{"compound": "Sr3Al2Si2", "space_group": "#71", "method": "r²SCAN", "density of states within about 0.2 eV of the Fermi energy [states/eV per atom]": 0.264}
{"compound": "Hf5NbRu4(110) surface", "space_group": "#123", "system": "9.1 Å thick layer", "method": "PBEsol", "density of states within about 0.2 eV of the Fermi energy [states/eV per atom]": 0.657}
{"compound": "NdNiSb2", "space_group": "#129", "method": "PBEsol+SOC", "density of states within about 0.2 eV of the Fermi energy [states/eV per atom]": 2.151, "maximum local spin moment [μB]": 2.993, "largest absolute orbital contribution to an atom's magnetic moment [μB]": 2.875}
{"compound": "Mn4FeNi5(101) surface", "space_group": "#123", "system": "10.7 Å thick layer", "method": "r²SCAN", "density of states within about 0.2 eV of the Fermi energy [states/eV per atom]": 0.335, "maximum local spin moment [μB]": 4.149}
{"compound": "AuTe2Cl", "space_group": "#8", "method": "r²SCAN", "density of states within about 0.2 eV of the Fermi energy [states/eV per atom]": 0.042}
{"compound": "CrAl2(001) surface", "space_group": "#141", "system": "5.8 Å thick layer", "method": "PBEsol", "density of states within about 0.2 eV of the Fermi energy [states/eV per atom]": 0.791, "spin polarisation of the electronic states near the Fermi level [%]": 7.74, "maximum local spin moment [μB]": 2.609}
{"compound": "Hf2PdCu", "space_group": "#123", "method": "PBEsol", "density of states within about 0.2 eV of the Fermi energy [states/eV per atom]": 0.891, "average Fermi velocity [10⁵ m/s]": 3.488, "Hill-averaged shear modulus GH [GPa]": 38.71, "polycrystalline Young's modulus (Hill) [GPa]": 107.2, "elastic constant C11 [GPa]": 190.0, "elastic constant C12 [GPa]": 142.0}
{"compound": "iron disilicide", "space_group": "#225", "method": "LDA", "density of states within about 0.2 eV of the Fermi energy [states/eV per atom]": 0.840, "average Fermi velocity [10⁵ m/s]": 4.289}